Simulation summary

Within BEEF-vdW on rev-vdW-DF2 geometries, an ordered monolayer of the carboxylic acid C7H6O2 (R-COOH → RCOO* + H*, R = phenyl, H* on a surface anion) on bare (001)-oriented monoclinic ZrO2 surface (surface density 2.48 molecules per nm², 2 in each cell) (remark: not checked against measurements; the surface may rebuild to a lower form; includes a rearrangement of the surface) is found to have a reaction energy per molecule relative to the uncoated surface and gas-phase molecules (negative = favorable) of -2.12 eV.

Within BEEF-vdW on rev-vdW-DF2 geometries, an ordered monolayer of the alcohol C12H26O (R-OH → RO* + ½ H2, R = dodecyl) on pristine (110) face of NiAl (surface density 4.33 molecules per nm², 1 in each cell) (remark: not checked against measurements) is found to have a reaction energy per molecule relative to the uncoated surface and gas-phase molecules (negative = favorable) of -1.52 eV and a φ (uncoated substrate) of 4.90 eV.

Within r²SCAN+rVV10 on rev-vdW-DF2 geometries, an ordered monolayer of the sulfonic acid C18H38O3S (R-SO3H → RSO3* + ½ H2, R = octadecyl) on pristine (110) face of RuAl (surface density 3.99 molecules per nm², 1 in each cell) (remark: not checked against measurements; r2SCAN+rVV10's magnetism here may be an artefact) is found to have a reaction energy per molecule relative to the uncoated surface and gas-phase molecules (negative = favorable) of -3.22 eV and a φ (uncoated substrate) of 4.81 eV.

Within BEEF-vdW on rev-vdW-DF2 geometries, an ordered monolayer of the carboxylic acid C12H24O3 (R-COOH → RCOO* + ½ H2, R = 11-hydroxyundecyl) on bare TiN(100) (3.2 molecules per nm², 2 per cell) (remark: not checked against measurements) is found to have a reaction energy per molecule relative to the uncoated surface and gas-phase molecules (negative = favorable) of -2.83 eV and a φ (uncoated substrate) of 3.14 eV.

An ordered monolayer of the carboxylic acid C12H22O2 (R-COOH → RCOO* + ½ H2, R = undec-10-enyl) on bare Ta(110) surface (surface density 3.72 molecules per nm², 2 in each cell) was studied in r²SCAN+rVV10 on rev-vdW-DF2 geometries (remark: not checked against measurements; a carboxylate has bent over, and binds through its carbon too), where its reaction energy per molecule relative to the uncoated surface and gas-phase molecules (negative = favorable) equals -4.71 eV.

Within BEEF-vdW on rev-vdW-DF2 geometries, an ordered monolayer of the amine C18H39N (R-NH2 → RNH2*, R = octadecyl) on bare tetragonal SrTiO3(001), SrO-ended (4.95 molecules per nm², 3 per cell) (remark: not checked against measurements) is found to have a reaction energy per molecule relative to the uncoated surface and gas-phase molecules (negative = favorable) of -1.64 eV.

An ordered monolayer of the sulfonic acid C10H5F17O3S (R-SO3H → RSO3* + H*, R = 1H,1H,2H,2H-perfluorodecyl, H* on a surface anion) on bare α-Al2O3(1-102) (2.74 molecules per nm², 2 per cell) was studied in r²SCAN+rVV10 on rev-vdW-DF2 geometries (remark: not checked against measurements), where its reaction energy per molecule relative to the uncoated surface and gas-phase molecules (negative = favorable) equals -4.47 eV.

An ordered monolayer of C6H6O (R-OH → RO* + H*, R = phenyl, H* on a surface anion) on unpassivated (110) face of rutile-structured TiO2 (surface density 3.49 molecules per nm², 2 in each cell) was studied in BEEF-vdW on rev-vdW-DF2 geometries (remark: not checked against measurements; sensitive to the slab's thickness), where its reaction energy per molecule relative to the uncoated surface and gas-phase molecules (negative = favorable) equals -1.01 eV.

Within rev-vdW-DF2, an ordered monolayer of the amine C8H19N (R-NH2 → RNH2*, R = octyl) on clean (001) surface of tetragonal, β-Mo2N-structured W2N (surface density 3.64 molecules per nm², 2 in each cell) (remark: not checked against measurements; the uncoated surface has a lower, rebuilt form) is found to have a reaction energy per molecule relative to the uncoated surface and gas-phase molecules (negative = favorable) of -1.99 eV and a grafting energy per unit area from the vapour onto the ungrafted surface (negative = favourable) of -7.3 eV/nm².

An ordered monolayer of the carboxylic acid C7HF5O2 (R-COOH → RCOO* + H*, R = pentafluorophenyl, H* on a surface anion) on uncoated wurtzite-phase ZnO (10-10) (surface density 2.39 molecules per nm², 2 in each cell) was studied in BEEF-vdW on rev-vdW-DF2 geometries (remark: not checked against measurements), where its reaction energy per molecule relative to the uncoated surface and gas-phase molecules (negative = favorable) equals -2.51 eV.

An ordered monolayer of the thiol C18H38S (R-SH → RS* + ½ H2, R = octadecyl) on bare Ti(0001) surface (surface density 4.49 molecules per nm², 1 in each cell) was studied in r²SCAN+rVV10 on rev-vdW-DF2 geometries (remark: not checked against measurements; r2SCAN+rVV10's magnetism here may be an artefact; without spin, though the layer may be magnetic), where its reaction energy per molecule relative to the uncoated surface and gas-phase molecules (negative = favorable) equals -4.47 eV.

An ordered monolayer of the carboxylic acid C11H5F17O2 (R-COOH → RCOO* + ½ H2, R = 1H,1H,2H,2H-perfluorodecyl) on bare Re(0001) (2.54 molecules per nm², 1 per cell) was studied in optB88-vdW on rev-vdW-DF2 geometries (remark: not checked against measurements), where its reaction energy per molecule relative to the uncoated surface and gas-phase molecules (negative = favorable) equals -2.49 eV.